{"formula": "ScAlP2", "sg": "Pmm2", "xc": "r²SCAN+rVV10", "cell volume per atom [Å^3/atom]": 19.6}
{"formula": "Co5SiP2", "sg": "P-4m2", "xc": "r²SCAN+rVV10", "cell volume per atom [Å^3/atom]": 10.9}